Computed values

DD-RSH-CAM with spin-orbit coupling run on cesium silver hydride CsAgH2 (space group I-42d) finished: calculated difference between the lowest direct and fundamental band gaps (E_dir − E_g) in DD-RSH-CAM = 0.08 eV
r2SCAN+U run on Zr8Mo4O15(O2)(PO4)8 (space group P1) finished: D_calc = 3.31 g/cm3, decomposition energy (negative if stable) = 18 meV per atom
DFT-PBE run on magnesium beryllium fluoride MgBe2F6 (space group C2) finished: net magnetic moment μ = 0.0 Bohr magnetons per atom
DFT-PBE run on Np-Os-Zn compound NpOsZn (space group R3m) finished: net magnetic moment μ = 0.0 Bohr magnetons per atom
hybrid DFT (HSE06) run on lithium beryllium oxide Li4BeO3 (space group C2221) finished: calculated E_g = 7.2 eV
DFT (r2SCAN) run on lithium chromium hydride Li5Cr2H13 (space group P1) finished: formation energy per atom = -0.2 eV atom⁻¹
DFT-PBE run on Mn2SbN3 (space group Amm2) finished: volume per atom = 13 A^3/atom
DFT-PBE run on rock-salt potassium hydride finished: net magnetic moment μ = 0.0 Bohr magnetons per atom
r2SCAN+U+rVV10 run on rubidium iron gold chloride Rb2FeAuCl6 (space group I4/mmm) finished: formation energy per atom = -1.4 eV atom⁻¹
r2SCAN+rVV10 run on ZnSiTe3 (space group Pcca) finished: formation energy per atom = -0.2 eV atom⁻¹
r2SCAN+U run on CsCo(SO4)2 (space group P-1) finished: maximum local magnetic moment = 3.05 Bohr magnetons, magnetization = 0.00 T, energetic preference for ferromagnetism over the lowest-lying alternative ordering = -9 meV per magnetic atom
PBE0 run on Cs2NaTlH6 (space group Fm-3m) finished: formation energy per atom = 0.0 eV atom⁻¹
DFT (r2SCAN) run on cesium aluminum fluoride CsAlF3 (space group I4mm) finished: formation energy per atom = -3.0 eV atom⁻¹
DFT (r2SCAN) run on gadolinium iridium germanide GdIr2Ge2 (space group P4/nmm) finished: compression modulus = 173 GPa
hybrid DFT (HSE06) run on Rb2FeF4 (space group I4/mmm) finished: formation energy per atom = -2.8 eV atom⁻¹
r2SCAN+rVV10 run on Cs2Pt (caesium platinide) (space group P63/mmc) finished: D_calc = 7.08 g/cm3, decomposition energy (negative if stable) = 26 meV per atom, cohesive energy (E_coh) = 2.65 eV atom⁻¹
DFT (r2SCAN) run on ytterbium manganese boride YbMnB4 (space group P6/mmm) finished: maximum local magnetic moment = 2.79 Bohr magnetons, magnetization = 0.56 T, magnitude of the spin polarization at the Fermi level = 16 %, energetic preference for ferromagnetism over the lowest-lying alternative ordering = 10 meV per magnetic atom
hybrid DFT (HSE06) run on Ra2LuNbO6 (space group Fm-3m) finished: calculated direct gap E_g^dir = 4.54 eV
DFT-PBE run on MnRhSi (space group P-62m) finished: formation energy per atom = -0.5 eV atom⁻¹
hybrid DFT (HSE06) run on CsSbBr6 (space group C2/c) finished: calculated E_g = 2.1 eV
DD-r2SCANH with spin-orbit coupling run on RbP3O8 (space group P1) finished: calculated E_g = 10.2 eV
DFT (r2SCAN) run on Ag2GeS3 (space group Cc) finished: formation energy per atom = -0.3 eV atom⁻¹ [measured: Ag2GeS3 (Cmc21): formation enthalpy -198 kJ/mol (298 K, EMF)]
DFT-PBE run on magnesium manganese cobalt phosphide MgMn3Co3P4 (space group P-6m2) finished: D_calc = 6.24 g/cm3, decomposition energy (negative if stable) = 8 meV per atom, cohesive energy (E_coh) = 4.47 eV atom⁻¹, electronic DOS g(E_F) = 0.59 per eV per atom
DFT (r2SCAN) run on thorium titanium nitride ThTi2N4 (space group Cmmm) finished: electronic DOS g(E_F) = 0.164 per eV per atom